DFT results

Formula & Symmetry & Case & Functional & Remark & Interatomic distance d_O–Si from the defect O, averaged over 3 adjacent Si atoms [Å] \\
\hline
4H-SiC & P63mc & S on C's site next to interstitial O, 4H polytype, charge 0, Cs symmetry & HSE06 at r2SCAN's lattice & the structure may be metastable in r2SCAN & 1.743 \\
beta-Si3N4 & P63/m & O on N's site, charge +1, C3h symmetry & HSE06 at r2SCAN's lattice & - & 1.799 \\